Computed values

At the DFT (r2SCAN) level, AuNbS2 (gold niobium sulfide) (P-6m2, hexagonal) shows a shear modulus G of 48.7 GPa, an E of 128 GPa, a Poisson ratio of 0.31, a density of 7.82 g/cm3, a bulk modulus B of 103 GPa and an A^U of 2.2.